Calculated properties

Q: What does r2SCAN-D4//ωB97X-D3(BJ) give for gaseous CoCp(CO)(NMe3)⁺ (doublet, cation of: carbonyl(cyclopentadienyl)(trimethylamine)cobalt)?
A: The quartet-state electronic energy with respect to the doublet state is 1.01 eV.